Simulation summary

r2SCAN meta-GGA run on HfVO4, (110) film, about 7 Å thick ({100} on the underlying tetragonal axes) finished: ionization potential (IP) = 5.2 eV
r2SCAN meta-GGA run on WSeTe (P63mc), sheet, 3 layers (remark: doubtful) finished: ionization potential (IP) = 5.5 eV
optB88-vdW run on α-Sn(111) surface, d_slab = 3.8 Å, hydrogen termination finished: ionization potential (IP) = 5.1 eV
DFT (PBE) run on orthorhombic TiAg2BaSe4(010) surface (I222), 11.2 Å thick layer finished: ionization potential (IP) = 5.5 eV